Simulation summary

## InGaZnO4 (amorphous, low density, 4.75 g/cm³), O atom (bonded to 2 In and 2 Zn at 1.99 to 2.20 Å), defect-free, melt-quenched sample 5
r2SCAN with semicore states results
remark: such values missed their lab check; a learned potential made the glass
C_Q(¹⁷O): -2.58 MHz